Calculated properties

Q: What does HSE06-D3(BJ) on r2SCAN+rVV10 geometries give for an AbA BcB-stacked WSe$_2$ bilayer at 0° twist (under a vertical pressure of 2 GPa, sites lettered from the bottom, anions in capitals) (remark: not checked against measurements)?
A: The out-of-plane potential difference (top minus bottom, in vacuum) is -70.7 mV.